First-principles data

Compound  Symmetry  Functional  Result
MnNiRhIn  F-43m, No. 216  r2SCAN  heat of formation -0.4 eV per atom
La2Rh3PdIn2  P3m1, No. 156  r2SCAN  ρλ product along the least favorable axis 32.2 ×10⁻¹⁶ Ω m²
PdH2S4O14  P2_1/c, No. 14  r²SCAN+rVV10  dE_g/dP -30.5 meV/GPa; calculated band-gap deformation potential dE_g/d ln V 0.71 eV; calculated volume deformation potential of the minimum direct band gap -0.68 eV; fractional change in magnetic moment per fractional change in volume 0.00; bulk modulus B 23.3 GPa
YNiZnGa2  I-4m2, No. 119  r2SCAN  modulus of elasticity in shear 37.7 GPa; Young modulus 101 GPa; negative ratio of transverse to axial strain 0.34; density 6.89 g/cm^3; bulk modulus B 103 GPa; universal anisotropic index 0.07
C9H8N2S5  P-1, No. 2  r²SCAN+rVV10 shifted to the HSE06 gap  index of refraction at 27° to the b-axis for a wavelength of 589 nm 1.79; principal refractive index at 589 nm (27° from a) 2.12; refractive index at 589 nm at 51° to the c axis 2.47
CaPt2SnSb  P2_1/m, No. 11  r2SCAN  real part of the relative permittivity at 633 nm -5.5; optical dielectric constant (imaginary part, 633 nm) 14
CsMgRuCl6  P312, No. 149  HSE06  magnitude of the largest Ru magnetic moment within atomic spheres 0.76 μ_B
PdAg2Au  I4/mmm, No. 139  r2SCAN  DOS at the Fermi level 0.28 per eV per atom